clean Si(001)-(2×1) with one subsurface P atom just below the reaction site, reaction GeH4(g) → GeH3* + H* (dissociative adsorption) at the two atoms of one dimer (bare Si and bare Si), 2.36 nm² cell; transition-state theory on rev-vdW-DF2//r2SCAN+rVV10 (remark: r2SCAN+rVV10 missed its lab check on barriers); base-10 logarithm of the rate constant (s⁻¹) at 800 °C, with the adsorbed state as the initial state: 10.6
the first intermediate in the aqueous oxidation of the In-N bond of In(OH)2(H2O)-NH2 (a cluster model of InN) by Br2, 3 further explicit waters, etchant at 1 mol/L, multistep oxidation; at this point: with the bond whole and no new group other than water on the metal; B3LYP-D4/C-PCM; In(central)–N(leaving) bond length: 2.199 Å
reaction BBrI(g) → BI(g) + Br(g); CCSD(T)//ωB97X-D3(BJ) (remark: not checked against measurements); bond strength (BDE, 0 K): 2.78 eV
Al(NMe2)3 adsorbed on bare Mo(110), coverage 0.89 per nm², intact; vdW-DF2; shortest interfacial Al-Mo bond, adsorbate Al to substrate Mo: 2.75 Å
CoSi2, (110) surface, fluorite structure, unreconstructed, terrace ending in a whole Si-Co-Si layer, vicinal to (111), second lowest-energy edge termination in PBEsol at midway chemical potentials, whose least coordinated atom is Si with 3 neighbours, with 1 more Si atom per period than the crystal and its terraces would have; RPBE on rescaled PBEsol geometries (remark: not checked against measurements); specific surface energy (chemical potentials midway between the pure elements' limits): 2.1 J/m²
amorphous InGaZnO4 (cooled at 270 K/ps), mean spectrum of 8 random O atoms, defect-free, quenched sample 1, 1 eV broadening, energy scale calibrated to ZnO's measured peak; LAK with a full core hole on r2SCAN geometries (remark: such values missed their lab check; a learned potential made the glass); leading-edge position of the O K-edge XAS at σ_abs = 0.25 Mb: 531.93 eV; O K-edge XAS centroid (528–548 eV): 538.41 eV; energy of the absorption maximum in the single-peaked O K-edge spectrum: 534.4 eV
vapor-phase Si(NH2)3 splitting into neutral Si(NH2)2 and NH2 fragments; PBE0-D3(BJ)//ωB97X-D3(BJ) (remark: not checked against measurements); bond strength (BDE, 0 K): 2.48 eV
the gas-phase dissociation SnH3Me⁺ → SnH2Me + H⁺; ωB97M-V//ωB97X-D3(BJ) (remark: not checked against measurements); E_diss at 0 K: 7.20 eV